Computed values

DFT-r2SCAN predicts that Sn4PdRhBa2 (Amm2, orthorhombic) (+1.5% equibiaxial strain in (100)) (remark: doubtful: the k-mesh, or the interpolation on it, may be too coarse) has an average DOS within approximately ±0.2 eV of the Fermi level of 0.453 states/eV per atom.